Simulation summary

1. Si vacancy with added 2 H near the interface of pseudomorphic Si0.75Ge0.25 on Si(001), 3.4 Å into the Si0.75Ge0.25 from interface 1: HISS (remark: one site in one model; the same calculation in HSE06 missed its lab check) ε(0/-1) − E_VBM, Si₀.₇₅Ge₀.₂₅ 0.90 eV
2. Au on Si's site near the interface of HfO2/SiO2 on Si0.75Ge0.25(001) strained to Si, 3.0 Å into the Si0.75Ge0.25 from interface 1, the upper (001) face of Si0.75Ge0.25 against SiO2: HSE06 (remark: one site in one model; one charge is only metastable) ε(+1/0) − E_VBM, Si₀.₇₅Ge₀.₂₅ -0.16 eV, ε(-1/-2) − E_VBM, Si₀.₇₅Ge₀.₂₅ 1.04 eV
3. a Ge vacancy near the interface of SiO2 on Si0.75Ge0.25(110) strained to Si, 2.8 Å into the Si0.75Ge0.25 from interface 1, at a site bonded to 4 Si: TASK (remark: one site in one model; a metastable level in HSE06; the defect moves or rebonds away from this site; a nearby site is lower; a lower state of another sort isn't counted; its rebonding leaves an atom further out short of a bond; not converged with the cell's size; the same calculation in HSE06 missed its lab check) ε(-2/-3) − E_VBM, Si₀.₇₅Ge₀.₂₅ 0.67 eV